Within r2SCAN, 4H-SiC(000-1) with a TiRh3 overlayer is found to have an interfacial energy per unit area (γ_int) of 0.67 J m⁻².